the study of adsorption in HSE06 (starting from r²SCAN+rVV10's structures) run on CsLiHfTe₃ (011) [Cmcm, #63], slab: large finished: CO adsorption energy (HSE06) = -0.69 eV
r2SCAN run on Ba₃Cu₂Sc₂O₅Se₂ [I4/mmm, #139] finished: density ρ = 5.93 g/cm3, energy above the convex hull of competing phases = -9 meV atom⁻¹, crystal binding energy relative to isolated atoms = 5.57 eV per atom
HSE06 run on MgMo₃S₄ [P1, #1] finished: calculated direct band gap = 2.08 eV, calculated E_g (with SOC) = 1.94 eV
r²SCAN+rVV10 run on Cu2MgTiTe4 [P-42m] finished: bulk modulus = 28 GPa